DFT results

Q: What does HSE06 ΔSCF on r2SCAN geometries give for N on S's site next to N on S's site in 2H-MoS2 (P63/mmc) (2H polytype, at the measured lattice, charge 0, atom: Mo with 2 N at 2.03 Å and 4 S at 2.38 Å, 2.0 Å from the defect) (remark: such values missed their lab check, which had only other elements)?
A: The E_B(Mo 3d) − E_B(Mo 3d, perfect crystal) is 0.16 eV.